Calculated properties

| compound | space group | method | result |
|---|---|---|---|
| GeNBr | P2$_1$, No. 4 | r2SCAN+rVV10 | density 4.08 g/cm³ |
| V$_6$SiP | Pm$\bar{3}$, No. 200 | PBE | density 5.98 g/cm³; energy above competing phases 11 meV/atom; cohesive energy 5.60 eV/atom; states at Fermi level 1.25 per eV per atom |
| K$_2$TiTeO$_6$ | R3, No. 146 | PBE | density 3.78 g/cm³; energy above competing phases -10 meV/atom; cohesive energy 4.73 eV/atom |
| CuSbF$_7$ | Imma, No. 74 | PBE | density 3.30 g/cm³; energy above competing phases -20 meV/atom; cohesive energy 3.59 eV/atom |